{"compound": "ordered Hf0.75Zr0.25N", "space_group": "Pm-3m, No. 221", "system": "O_N defect (next to 6 Hf), substituted fraction x = 1/16", "method": "PBEsol", "lattice parameter along the a axis [angstrom]": 4.514, "doped-site bond distance d_avg, averaged over the 6 nearest neighbours [angstrom]": 2.345, "ΔV_atom/V_atom [%]": 0.158}
{"compound": "Hg1 K3 Sb3 Zn2", "space_group": "R32, No. 155", "method": "PBE", "volume [Å^3/atom]": 34.2}
{"compound": "Hf1 S8 Ti1 Zr2", "space_group": "Amm2, No. 38", "system": "two-dimensional (2D) nanosheet, 2 ML", "method": "HSE06", "remark": "doubtful", "ionisation energy [eV]": 6.92}
{"compound": "F3 P1 Y2", "space_group": "Cmmm, No. 65", "system": "C_P defect, substituted fraction x = 1/4", "method": "vdW-DF-C09", "remark": "doubtful: it includes the strain energy of another functional's geometry", "ΔE_sub [eV]": 3.44}
{"compound": "Ir1 Ni1 Si2", "space_group": "Pmm2, No. 25", "method": "PBEsol", "remark": "doubtful: it includes the strain energy of another functional's geometry", "ΔH_f [eV atom⁻¹]": -0.55}
{"compound": "C1 N1 Ti1 V1", "space_group": "P4/mmm, No. 123", "system": "neutral Va_N defect, relative to the pure elements, supercell of 32 atoms", "method": "rev-vdW-DF2", "remark": "doubtful: it includes the strain energy of another functional's geometry", "formation energy E_f [eV]": 2.65}
{"compound": "WMo", "space_group": "Cmmm", "system": "(010) surface, 13.5 Å film", "method": "PBE", "surface energy σ [J m-2]": 3.02}
{"compound": "Nb1 Se4 W1", "space_group": "P-6m2, No. 187", "system": "neutral Va_W defect, relative to the pure elements, supercell of 24 atoms", "method": "PBE+D3(BJ)", "formation energy E_f [eV]": 4.73}
{"compound": "Ni1 Pd1 Si2", "space_group": "Pmm2, No. 25", "system": "(110) face, film thickness 4.6 Å", "method": "LDA", "remark": "doubtful: it includes the strain energy of another functional's geometry", "surface energy σ [J m-2]": 1.34}
{"compound": "ordered Hf0.5Zr0.5N", "space_group": "P-6m2, No. 187", "system": "Se_N defect, 5.56% Se doping", "method": "PBEsol", "lattice parameter along the a axis [angstrom]": 3.175, "unit cell dimension c [angstrom]": 5.494, "doped-site bond distance d_avg, averaged over the 6 nearest neighbours [angstrom]": 2.464, "ΔV_atom/V_atom [%]": 3.664}
{"compound": "Ni1 Pd1 Si1", "space_group": "P31m, No. 157", "system": "neutral Pd_Ni defect, supercell of 27 atoms", "method": "PBE", "density of states within about 0.4 eV of the Fermi energy [states/eV per atom]": 0.248}
{"compound": "Pb1 Se5 Sn4", "space_group": "I4/mmm, No. 139", "system": "(100) face, film thickness 8.5 Å", "method": "LDA", "remark": "doubtful: it includes the strain energy of another functional's geometry", "surface energy σ [J m-2]": 0.46}